Calculated properties

sinoite (disilicon dinitride oxide) (uniaxial strain ε = -1.5% along [001]) was studied in PBEsol+D3, where its calculated band gap equals 5.3 eV.
Within r²SCAN+SOC, TiVMo6 (space group P4/mmm) is found to have a volume of 15 Å³/atom.
Ba₃SrNb₂O₉ (space group P3̄m1, #164) (biaxial ε_∥ = -2.4%, (0001) plane) was studied in DFT-r2SCAN, where its energy relative to the unstrained cell equals 11.74 meV/atom and its mean in-plane stress, positive in tension equals -5.118 GPa.
AgGaSi5 (space group P4/mmm) was studied in DFT-HSE06, where its calculated band gap equals 0.0 eV.
BaSrZrPdO6 (space group F-43m) was studied in DFT-PBEsol, where its bulk modulus equals 170 GPa.
Within DFT (LDA), ZrIrCoAl (space group F-43m) is found to have a density of states within about 0.2 eV of the Fermi level of 0.667 states/eV per atom, a mean Fermi velocity of 3.068 10⁵ m/s and a spin polarisation near the Fermi level of -10.41 %.
Mg₂Hg₄TeSSe₄ (space group C2/m, #12) was studied in DFT-r2SCAN, where its density equals 7.883 g/cm³, its mean distance to the nearest neighbour equals 2.742 Å, its lattice constant a equals 6.930 Å, its lattice constant b equals 12.29 Å, its lattice constant c equals 6.916 Å and its β of the conventional cell equals 108.4 °.
Ba₄SeS₂Te (space group Pmmm, #47) (uniaxial strain ε = +0.5% along [001]) was studied in DFT-r2SCAN, where its lattice constant a equals 4.686 Å, its lattice constant b equals 6.672 Å, its lattice constant c equals 9.466 Å, its density equals 4.601 g/cm³, its mean distance to the nearest neighbour equals 3.290 Å and its shortest distance from S to its first shell of neighbours equals 3.302 Å.
Cs₃RbAu₂P₂ (space group Pm, #6) was studied in DD-r²SCANH, where its calculated smallest direct gap equals 1.812 eV.
YRh2NiB (space group P4/mmm) was studied in WC, where its density of states within about 0.2 eV of the Fermi level equals 0.065 states/eV per atom.
Within DD-RSH-CAM, LuInV₂O₈ (space group I4̄, #82) is found to have a calculated smallest direct gap of 4.587 eV.
PdIn (space group R3̄m, #166) was studied in DFT-PBEsol, where its density of states within about 0.4 eV of the Fermi level equals 0.350 states/eV per atom.
MnFeAl₂ (space group P4/mmm, #123) (biaxial ε_∥ = +1%, (100) plane) was studied in DFT-r2SCAN (remark: without LO-TO splitting), where its highest zone-center phonon frequency equals 328 cm-1.
YTaO4 (space group I-4m2) (on the lattice of ScTaO4) was studied in HSE06+BSE, where its binding energy of the lowest direct exciton equals 0.566 eV, its energy of the lowest bright exciton equals 4.139 eV and its refractive index at 589 nm with excitons equals 2.195.
Within DFT-HSE06, Zn₃S₂Te (space group I4̄m2, #119) (uniaxial strain ε = -0.5% along [001]) is found to have a calculated smallest direct gap of 2.210 eV.
Ga₅PAsSb₃ (space group R3m, #160) (biaxial ε_∥ = +1.6%, (101̄0) plane) was studied in DFT-r2SCAN, where its lowest optical phonon at the zone centre (negative if imaginary) equals 37.27 cm⁻¹.